Calculated properties

Compound; Space group; System; Method; Remark; Result
amorphous oxide with a metal composition of In:Ga:Zn = 1:2:1; -; O atom (bonded to 1 In and 2 Ga at 1.85 to 2.19 Å), melt-quench model no. 3, without defects; HSE06 on r2SCAN geometries; "such values missed their lab check; a learned potential made the glass"; electric quadrupole coupling constant C_Q of the O-17 nucleus -4.88 MHz
α-moly disilicide; -; -; optB88-vdW//rev-vdW-DF2; not checked against measurements; "Gibbs free energy of formation at 200 °C (harmonic approximation) -0.319 eV atom⁻¹; Gibbs free energy of formation at 300 °C (harmonic approximation) -0.316 eV atom⁻¹; Gibbs free energy of formation at 400 °C (harmonic approximation) -0.314 eV atom⁻¹"
L10 TiAl(111) with one adsorbed C atom per cell; -; simulation cell covering 111 Å² of surface; r2SCAN; not checked against measurements; "fraction of reflected electrons with conserved in-plane wavevector 0.46; probability of electron reflection into another band 0.07"
a-HfO2/a-In3GaZn2O8 interface with a nearby oxygen vacancy; -; within non-crystalline In3GaZn2O8, 1.2 Å from interface no. 1; r2SCAN; "one site in one model; a metastable level in HSE06; the glass itself may hold the carrier; the same calculation in HSE06 missed its lab check"; thermodynamic transition level ε(+1/0) relative to the valence band maximum of amorphous In3GaZn2O8 0.81 eV
polar orthorhombic (Pca21) Hf0.5Zr0.5O2; -; -1% biaxially strained (001) film, disorder represented by a single Hf16Zr16O64 SQS, concerted polarization flip via Pbcm as the oxygens pass between cations from one side of their plane to the other; r2SCAN+rVV10; not checked against measurements; "energy barrier for polarization reversal 148.4 meV per formula unit; spontaneous polarization P_s (half the switched charge along c) 66.4 μC/cm2"
a free-standing (101) film of 8 cation layers cut from tetragonal (P42/nmc) HfO2; -; indexed on a 3.6 × 3.6 × 5.2 Å cell, with 4 × (O replaced by 2 F) on each face per 45 Å² cell; r2SCAN+rVV10; "not checked against measurements; it may have no barrier to the lower form; only metastable"; "cation sublattice layer spacing L1–L2 (L1 at the face with the higher vacuum level E_vac) 3.081 Å; cation sublattice layer spacing L2–L3 (L1 at the face with the higher vacuum level E_vac) 2.965 Å; cation sublattice layer spacing L3–L4 (L1 at the face with the higher vacuum level E_vac) 2.939 Å; cation sublattice layer spacing L4–L5 (L1 at the face with the higher vacuum level E_vac) 2.941 Å; cation sublattice layer spacing L5–L6 (L1 at the face with the higher vacuum level E_vac) 2.941 Å; cation sublattice layer spacing L6–L7 (L1 at the face with the higher vacuum level E_vac) 2.982 Å"
gas-phase dissociation GaMe(PH3) → Ga(PH3) + CH3; -; -; CCSD(T)//ωB97X-D3(BJ); not checked against measurements; dissociation energy at 0 K 2.60 eV
glassy InGaZnO4; -; "H atom (neighbours Ga at 1.55 Å (which has 3 O); nearest O at 2.71 and 2.74 Å) at an O vacancy holding one H (charge -1; as H on metal; the missing O was bonded to 2 Ga and 1 Zn; nearest metals Ga at 1.6 Å, Zn at 1.6 Å, Ga at 1.9 Å, Zn at 3.6 Å and Ga at 3.8 Å)"; LAK on r2SCAN geometries; "such values missed their lab check, which had only other elements; a learned potential made the glass; metals trap two of the electrons, and in HSE06 such forms are almost never as stable as charge +1; includes a lasting rearrangement of the glass"; "C_Q(²H) 0.082 MHz; electric field gradient asymmetry parameter 0.01"
ring cleavage of surface-bound cyclo[CCH(O)CH2CH2CCHCHCH] to give the open-chain species CCHCHCHCCH2CH2CHO* on Rh(111); -; -; r2SCAN+rVV10//rev-vdW-DF2; "not checked against measurements; the slab's lower magnetic state isn't used"; reaction energy E_rxn, non-interacting separate adsorbates -0.18 eV
elementary step CCHCH(O)CH2CC* + * → CCCH2CH(O)CC* + H* on W(110); -; -; optB88-vdW//rev-vdW-DF2; the same calculation in rev-vdW-DF2 missed its lab check; activation energy (E_a) relative to the adsorbed reactant state 0.93 eV
polar orthorhombic HfO2 containing Ce on 12.5% of the cation sites in a planar arrangement, adjacent cation planes normal to the b axis being filled in turn; -; polar–spacer layer exchange pathway, uniform ferroelectric switching in a Hf28Ce4O64 supercell at zero stress; HSE06 on r2SCAN+rVV10 geometries; "not checked against measurements; may be too low, as this method's own top may lie elsewhere; another path to the same state is lower"; energy barrier for polarization reversal 30.1 meV per formula unit
otherwise H-covered Ge(001) with a (2×1) reconstruction; -; "reaction C2H2(g) → C2H2* (addition to dangling bonds; one C atom bonds to each site) at the two atoms of one dimer (bare Ge and bare Ge), in-plane supercell area 2.56 nm²"; transition-state theory on rev-vdW-DF2//r2SCAN+rVV10; r2SCAN+rVV10 missed its lab check on barriers; "log10 of the number of barrier crossings per second per free site from the gas at 1 Torr, 300 °C 4.3; log10 of the number of barrier crossings per second per free site from the gas at 1 Torr, 400 °C 4.1; log10 of the number of barrier crossings per second per free site from the gas at 1 Torr, 500 °C 4.0; log10 of the rate constant in s⁻¹ from the adsorbed state at 300 °C 10.3; log10 of the rate constant in s⁻¹ from the adsorbed state at 400 °C 10.5; log10 of the rate constant in s⁻¹ from the adsorbed state at 500 °C 10.7"
B1 magnesia; -; C substituting for O, charge +2, spin 1, about C2v symmetry; r2SCAN on HSE06 geometries; this charge is never the stable one; "total net spin on carbon atoms 1.32 electrons; total net spin on magnesium atoms 0.21 electrons; total net spin on oxygen atoms 0.46 electrons"
gas-phase reaction MoCl5 + SiH(OSiH3)3 → Mo(Si(OSiH3)3)Cl4 + HCl; -; "second reactant: a molecular model of a hydride; surface modeled: silica"; transition-state theory with Eckart tunneling on ωB97M-V//ωB97X-D3(BJ); "not checked against measurements; another of the model's groups binds in the highest saddle, which may lie too low"; "high-pressure-limit log₁₀(reaction efficiency per collision) at 100 °C -15.3; high-pressure-limit log₁₀(reaction efficiency per collision) at 200 °C -13.5; high-pressure-limit log₁₀(reaction efficiency per collision) at 300 °C -12.2; high-pressure-limit log₁₀(reaction efficiency per collision) at 400 °C -11.3"
bare Ru(0001) surface; -; "reaction Hf(OtBu)4 → Hf(OtBu)3* + OtBu* (Hf(OtBu)4 = tetrakis(tert-butoxo)hafnium) at a full inhibitor layer of pyridine (bound by pyridine → pyridine*; 2.5 per nm²), surface cell area 1.57 nm², p = 10 Pa"; transition-state theory on r2SCAN+rVV10; "not checked against measurements; the inhibitors move aside, over an unknown barrier; the product can fall back, so it assumes a further step that takes 1 s; with estimated vibrations"; "log10 of the net rate per site in s⁻¹ at 150 °C, for this reaction in the absence of competing ones -16.6; log10 of the net rate per site in s⁻¹ at 250 °C, for this reaction in the absence of competing ones -16.8; log10 of the net rate per site in s⁻¹ at 350 °C, for this reaction in the absence of competing ones -16.9"
SiH4 adsorbed on Ti5Si3(0001) exposing both Si and Ti atoms; -; -; rev-vdW-DF2; the program warned about an electronic state; "ΔZPVE on adsorption 0.02 eV; change in work function due to adsorption of one adsorbate per 1.44 nm² 0.15 eV; highest harmonic vibrational frequency of the adsorbate 2116 cm^-1"
α-cristobalite SiO2(101) (4.9 single silanols per nm²) with adsorbed CH3I; -; undissociated, 0.61 molecules/nm²; r2SCAN+rVV10; this method missed its lab check; ΔE_ads (negative means binding) -0.44 eV
Ti in fcc Cu (at the Σ3 (112)[1-10] STGB); -; solute coverage 1.6 atoms/nm²; r2SCAN; this method missed its lab check; most negative segregation energy among the sites, from the most stable site in bulk Cu (negative = attractive) -0.21 eV
pair of neutral Al and Fe atoms in vacuum; -; spin treatment: unrestricted, state: lowest found; scalar-relativistic CCSD(T); "less sure, as one determinant describes the pair poorly; unlike r2SCAN's"; "twice the total spin projection (2S_z) at 1.2 Å 1; twice the total spin projection (2S_z) at 1.3 Å 1"
hydrogenated amorphous silicon carbonitride (SiCN:H) with 39% H (modelled as Si36N22C28H54); -; reaction Si-CH3 + HF → Si-F + CH4 of one molecule with one Si-CH3 bond, at one 1.86 Å bond picked for a low transition state, with the attacked Si bonded to 2 N and 2 C, and the leaving C to 3 H and 1 Si at angles of 110°, 111° and 112° to the bond, before the molecule comes; r2SCAN+rVV10; the glass is a bond-switching model; "net Bader charge of the silicon atom under attack 2.98 e; Bader charge of the leaving carbon -0.79 e"
one W atom on suspended single-layer 1H-MoS2 with two adjacent S2 double vacancies, each an empty column; -; -; rev-vdW-DF2 on r2SCAN+rVV10 geometries; "not checked against measurements; leaving the opening costs more"; "ΔE‡ for passage through the sheet, relative to the landing site 1.71 eV; cross-layer diffusion barrier from the global-minimum site 1.95 eV"
the gas-phase ion-pair formation e⁻ + RuO2H2 → Ru(O)H2⁺ (rearranged) + O⁻ + e⁻; -; -; PBE0-D3(BJ)//ωB97X-D3(BJ); not checked against measurements; thermochemical threshold E_th(0 K) 11.70 eV
gas-phase reaction ZrF2(OH)2 → ZrF(OH)2 + F; -; -; a collision-limit estimate on r2SCAN-D4//PBE0-D3(BJ); not checked against measurements; "log10(k∞,max/s⁻¹) at 200 °C -54.5; log10(k∞,max/s⁻¹) at 300 °C -42.1; log10(k∞,max/s⁻¹) at 400 °C -33.4"
Co(0001) with an adatom; -; reaction CoCl2* + NH3(g) → CoCl2(NH3)* at the added Co atom (originally bonded to 3 Co), 1.31 nm² slab cell; RPBE//r2SCAN+rVV10; "not checked against measurements; a state may be metastable"; reaction energy for uptake of the ligand -0.54 eV
antipolar orthorhombic Pbca ZrO2 with a lanthanum cation fraction of 18.8% and a compensating oxygen-vacancy concentration of 4.69% of O sites; -; no applied stress, one SQS realization with cell contents Zr26La6O61; r2SCAN+rVV10; not checked against measurements; "shortest cell edge in the pseudocubic setting 5.173 Å; intermediate pseudocubic lattice constant 5.199 Å; longest pseudocubic lattice constant 5.304 Å"
gas-phase dissociative electron attachment e⁻ + ZnEt2(OH2) → ZnEt(OH2)⁻ (as loosely held pieces) + C2H5; -; -; PBE0-D3(BJ)//ωB97X-D3(BJ); not checked against measurements; thermochemical threshold E_th(0 K) 1.66 eV
decomposition of adsorbed Ti(CH3C(CH2)CH3)I3 into adsorbed TiI3 and adsorbed CH3C(CH2)CH3 on the Al-terminated (110) surface of Al3Ti; -; -; RPBE//rev-vdW-DF2; the saddle has no imaginary mode on a rigid slab; activation energy (E_a) relative to the adsorbed reactant state 0.18 eV
hydrogenated amorphous carbon (a-C:H) with 36% H (modelled as C96H54); -; reaction C=C + H2O → C(OH)-CH of one molecule with one C=C bond, mean over 3 typical bonds; PBE0-D3(BJ) on r2SCAN+rVV10 geometries; "barely checked against measurements; the glass is a bond-switching model; probably about 0.2 eV too low, to judge by coupled cluster on molecules"; "relative TS energy ΔE_TS (w.r.t. the gas-phase reactant and guest-free glass) 2.83 eV; activation energy E_a from the lowest-energy pre-reaction state at the bond 2.73 eV"
tungsten monocarbide; #187; free-standing 0.61 nm diameter [0001] nanowire, W4C4 per period, 8 atoms in total; r2SCAN; "partly reconstructed from the ideal cut; magnetic here, unlike the bulk, perhaps spuriously; functionals differ widely on its moments"; g(E_F), electronic density of states per atom at the Fermi level 0.233 states/(eV atom)
zinc blende GeSi; -; Se substituting for Ge; DD-RSH-CAM; a further charge may be stable; "max. stable charge state q 2 e; lowest stable charge state 0.00 e"
amorphous In-Ga-Zn oxide (In:Ga:Zn = 5:1:3); -; "In atom (with a share of the trapped electrons; neighbours O at 2.12, 2.33 and 2.40 Å; H at 2.43 Å; nearest metal In at 2.84 Å; 1.89 Å from the defect) at an O vacancy holding one H (charge -1; as H on metal; the missing O was bonded to 3 In and 1 Zn; nearest metals In at 1.9 Å, Zn at 2.3 Å, In at 2.3 Å, In at 2.5 Å and In at 3.7 Å)"; HSE06 on r2SCAN geometries; "such values missed their lab check, which had only other elements; a learned potential made the glass; it may ionize in a larger cell; metals trap two of the electrons, and in HSE06 such forms are almost never as stable as charge +1"; "C_Q(¹¹⁵In) -439 MHz; electric field gradient asymmetry parameter 0.55"
β-trisilicon tetranitride; #176; P substituting for Si next to an O interstitial defect, charge 0, spin 1/2, about Cs symmetry, nucleus: N with 2 Si at 1.72 Å, with the most spin; r2SCAN on HSE06 geometries; in a test radical the isotropic part was over 25% off the all-electron value; "isotropic hyperfine parameter A_iso of ¹⁴N 46.6 MHz; dipolar hyperfine coupling T of ¹⁴N (A∥ = A_iso + 2T) 36.8 MHz"